[optB88-vdW//r²SCAN+rVV10] clean TiN(100), tricarbonyl(1,3-cyclohexadiene)ruthenium adsorbed on a full inhibitor layer of acetic acid (bound by AcOH → C2H3O2* + ½ H2; 5.6 per nm²), less one molecule per cell,, surface cell area 1.78 nm² (remark: not checked against measurements): molecular adsorption energy, E(surface + molecule) − E(surface) − E(molecule) = -1.40 eV
[rev-vdW-DF2//r²SCAN+rVV10] surface-fluorinated wurtzite ZnO(0001) bearing 5.6 × 10¹⁴ bridging F/cm², after adsorption of 7.4 × 10¹⁴ HF molecules/cm², removal of one surface atom as ZnF2(g), 1.08 nm² supercell (remark: not checked against measurements; a rebuilt layer, which a real surface needn't reach; an upper bound; the polar slab has an unscreened field): E_rem, lowest value among the sites found, any ligands sourced from the surface = 2.87 eV